Simulation summary

LDA predicts that TlHfS₂F (space group P2₁/m) has a computed E_g^dir of 1.283 eV. HSE06 predicts that the CuHgSI (100) surface (space group Pna2₁) (10.6 Å thick) has a computed E_g^dir of 2.209 eV. HSE12s predicts that the RbAuTe (11-20) surface (space group P6₃/mmc) (9.4 Å thick) has a computed E_g^dir of 2.548 eV. HSE12 gives the CaBiS₂Br (010) surface (space group C2/m) (6.0 Å thick) a computed E_g^dir of 2.714 eV. PBEsol gives Li₂BaSrBi₂ (space group P-3m1) a computed E_g^dir of 0.620 eV. r2SCAN+rVV10 predicts that CaAlSiH (space group P3m1) has a computed E_g^dir of 1.450 eV. LDA predicts that the MgCdSSe (010) surface (space group Pm) (18.7 Å thick) has a computed E_g^dir of 1.694 eV. r2SCAN gives the CdHgTe₂ (100) surface (space group Pnma) (11.6 Å thick) a computed E_g^dir of 1.116 eV.